Formula & Space group & Case & Functional & Remark & Result & expt. \\
\hline
Cd4SeTe3 & R3m & - & DFT-PBEsol & - & direction-averaged hole mass mh (harmonic mean) 0.114 m_0 & - \\
cubic Ge1 Hf1 N8 Si4 & F-43m & - & GLLB-SC & doubtful & direction-averaged hole mass mh (harmonic mean) 1.550 m_0 & - \\
rhombohedral Pb5 S2 Se3 & R-3m & - & DFT-PBEsol & doubtful & direction-averaged hole mass mh (harmonic mean) 0.110 m_0 & - \\
tetragonal Ge1 N8 Si3 Zn4 & P-4 & +1.6% biaxial strain parallel to (110) & DFT (LDA) & doubtful & direction-averaged hole mass mh (harmonic mean) 1.470 m_0 & - \\
monoclinic Ag1 Cu7 O4 & C2/m & - & DFT-PBEsol & - & direction-averaged hole mass mh (harmonic mean) 0.782 m_0 & - \\
6H-carborundum & - & +1.5% biaxial strain parallel to (0001) & WC & - & direction-averaged hole mass mh (harmonic mean) 0.507 m_0 & unstrained SiC (6H, P63mc): hole mass = 1 m_e \\
tetragonal Hf1 O8 Sn3 & I-42m & P = 2.5 GPa & r2SCAN+rVV10 & - & direction-averaged hole mass mh (harmonic mean) 1.559 m_0 & - \\
monoclinic Mo4 S1 Se1 Te6 & Pm & -1.5% [010] uniaxial strain & DFT-r2SCAN & - & direction-averaged hole mass mh (harmonic mean) 2.320 m_0 & - \\
tetragonal Ca1 I2 O2 Zr1 & P4mm & P = 1 GPa & PBE+D3(BJ) & doubtful & direction-averaged hole mass mh (harmonic mean) 0.691 m_0 & - \\
Pb2ZrHfO6 & I4mm & - & LAK & - & direction-averaged hole mass mh (harmonic mean) 0.644 m_0 & - \\
tetragonal YAlO3 (yttrium monoaluminate) & I4/mcm & - & TPSS & doubtful & direction-averaged hole mass mh (harmonic mean) 1.944 m_0 & - \\
orthorhombic La1 N1 O2 Ti1 & Pmma & - & DFT-PBEsol & - & direction-averaged hole mass mh (harmonic mean) 0.424 m_0 & - \\
Al2PAs & P3m1 & +2.4% shear strain between [1-100] and [0001] & DFT-PBEsol & - & direction-averaged hole mass mh (harmonic mean) 0.327 m_0; E_strain 1.289 meV per atom; shear stress τ 0.793 GPa & - \\
Mg2CdZn3O6 & P3m1 & +1% biaxial strain in the (11-20) plane & PBEsol+D3 & - & direction-averaged hole mass mh (harmonic mean) 1.091 m_0; E_strain 1.944 meV per atom; ⟨σ∥⟩ (tension positive) 3.121 GPa & - \\
Zn2HfSnN4 & Pc & +1.5% uniaxial strain along [010], other dimensions held & DFT-PBE & doubtful & direction-averaged hole mass mh (harmonic mean) 1.496 m_0 & - \\
BaSrZr2O6 & Pmm2 & +1.5% uniaxial strain along [001] & DFT-PBEsol & doubtful & direction-averaged hole mass mh (harmonic mean) 1.512 m_0 & - \\
tetragonal Hf1 O6 Pb2 Ti1 & P4/mmm & - & DFT-PBEsol & - & direction-averaged hole mass mh (harmonic mean) 0.426 m_0 & - \\
ScNbO4 & P-4m2 & - & DFT-r2SCAN & - & direction-averaged hole mass mh (harmonic mean) 1.380 m_0 & - \\
cubic strontium titanium trioxide & - & -3% [111] uniaxial strain & rSCAN & - & direction-averaged hole mass mh (harmonic mean) 1.176 m_0 & - \\
rhombohedral LiTaO3 (lithium metatantalate) & R-3c & P = 12 GPa & AM05 & - & direction-averaged hole mass mh (harmonic mean) 0.706 m_0 & - \\
MgZn5O6 & P31m & -1.5% biaxial strain in the (0001) plane & optB88-vdW & - & direction-averaged hole mass mh (harmonic mean) 0.580 m_0 & - \\
cubic Ba2 O6 Pa1 Y1 & Fm-3m & P = 5 GPa & DFT-PBEsol & doubtful & direction-averaged hole mass mh (harmonic mean) 0.949 m_0 & - \\
tetragonal Ca1 Hf2 O6 Sr1 & P4/mmm & - & mBJ & doubtful & direction-averaged hole mass mh (harmonic mean) 1.570 m_0 & - \\
monoclinic O10 Ta3 V1 & Pm & +1.6% biaxial strain parallel to (001) & DFT-r2SCAN & - & direction-averaged hole mass mh (harmonic mean) 2.436 m_0; E_strain 5.165 meV per atom; ⟨σ∥⟩ (tension positive) 3.958 GPa & - \\
monoclinic Ir2 Li1 Na1 O4 & P2/m & - & DFT-PBE & doubtful & direction-averaged hole mass mh (harmonic mean) 2.117 m_0 & - \\
orthorhombic YB3O6 (yttrium metaborate) & Ibam & +2.4% (100) biaxial strain, out-of-plane dimension fixed & r2SCAN+SOC & - & direction-averaged hole mass mh (harmonic mean) 2.224 m_0; E_strain 15.37 meV per atom; ⟨σ∥⟩ (tension positive) 9.842 GPa & - \\
In3AlN4 & Cm & - & optB88-vdW & - & direction-averaged hole mass mh (harmonic mean) 0.161 m_0 & - \\
rhombohedral Pb2ZrTiO6 (lead zirconate titanate 50/50) & R3m & -1% [0001] uniaxial strain & DFT-PBEsol & - & direction-averaged hole mass mh (harmonic mean) 0.591 m_0; E_strain 0.797 meV per atom; applied uniaxial stress (σ > 0 for tension) -1.662 GPa & - \\
Zr3Si5C8 & P3m1 & -1% uniaxial strain along [0001] & DFT (LDA) & - & direction-averaged hole mass mh (harmonic mean) 0.346 m_0 & - \\
trigonal Se3 Te1 W2 & P3m1 & -1% [11-20] uniaxial strain & rev-vdW-DF2 & - & direction-averaged hole mass mh (harmonic mean) 1.086 m_0; E_strain 1.216 meV per atom; applied uniaxial stress (σ > 0 for tension) -1.756 GPa & - \\
monoclinic Ge1 N8 Si5 & Pm & -0.75% biaxial strain parallel to (001) & DFT-PBE & - & direction-averaged hole mass mh (harmonic mean) 1.129 m_0; E_strain 1.787 meV per atom; ⟨σ∥⟩ (tension positive) -3.335 GPa & - \\
orthorhombic Mg3 Se4 Zn1 & Cmmm & - & PBE+D3 & doubtful & direction-averaged hole mass mh (harmonic mean) 0.580 m_0 & - \\